Simulation summary

Calculations on Pb2SrBaBr2 (No. 166) (periodic 2/2 multilayer) with PBEsol+D3 yield a computed energy gap of 0.00 eV.
With HLE17, we obtain for Mg2YSiGe (Cmmm) (1 + 1 superlattice) a computed energy gap of 0.00 eV.